First-principles data

Within Boltzmann transport at a constant relaxation time (r2SCAN's bands fitted to HSE06's, with spin-orbit coupling), Au3Cu3Ta2Te8 (space group R3m) (temperature: 900, bands: hse06, doping: 19) is found to have a Seebeck coefficient at 900 K and a hole concentration of 10¹⁹ cm⁻³ in the constant relaxation time approximation of 416 uV/K, a m*_cond (10¹⁹ holes/cm³, 900 K) of 0.63 m₀, a Nv*K* for 10¹⁹ holes/cm³ at T = 900 K of 1.6, a power factor S²σ at optimal hole doping at 900 K for a relaxation time of 10 fs of 27.5 μW/(cm K²), a maximum p-type power factor along the best axis at 900 K (τ = 10 fs) of 30.4 μW/(cm K²) and a p-type power factor anisotropy at 900 K (best-axis peak over worst-axis value at the same doping) of 1.4.
Within Boltzmann transport at a constant relaxation time (r2SCAN's bands fitted to HSE06's, with spin-orbit coupling), BrIZr (space group Cm) (temperature: 900, bands: hse06, doping: 19) is found to have a Seebeck coefficient at 900 K and a hole concentration of 10¹⁹ cm⁻³ in the constant relaxation time approximation of 444 uV/K, a m*_cond (10¹⁹ holes/cm³, 900 K) of 0.68 m₀, a Nv*K* for 10¹⁹ holes/cm³ at T = 900 K of 2.1, a power factor S²σ at optimal hole doping at 900 K for a relaxation time of 10 fs of 34.4 μW/(cm K²), a maximum p-type power factor along the best axis at 900 K (τ = 10 fs) of 52.3 μW/(cm K²) and a p-type power factor anisotropy at 900 K (best-axis peak over worst-axis value at the same doping) of 10.7.